First-principles data

| Compound | Symmetry | System | Functional | Remark | Result |
|---|---|---|---|---|---|
| IrOS | P3m1 | - | vdW-DF | - | volume 15.7 Å³/atom |
| La2YAlO6 | Amm2 | - | r2SCAN meta-GGA | doubtful: it includes the strain energy of another functional's geometry | formation energy -3.64 eV/atom |
| Ga4TeSe2S | Cm | - | HSE06@PBE | - | computed band gap 0.93 eV |
| Sr2SbF | P4/mmm | - | GGA-PBE | - | volume 30.3 Å³/atom |
| CoSe | P63/mmc | on the lattice of TiSe | GGA-PBE | - | density of states within about 0.2 eV of the Fermi level 1.509 states/eV per atom; mean Fermi velocity 1.754 10⁵ m/s; spin polarisation near the Fermi level -48.99 %; largest spin moment on one atom 0.928 μB |
| Ba2SI2 | Ibam | ε_[010] = +1.5%, uniaxial | PBE+D3 | - | computed band gap 2.70 eV |
| ScInN2 | P-6m2 | +1.2% uniaxial strain along [0001] | GGA-PBEsol | - | lowest optical phonon at the zone centre (negative if imaginary) 110.7 cm⁻¹ |
| hafnium zirconate | P-4m2 | - | PBE0 | - | computed smallest direct gap 6.746 eV |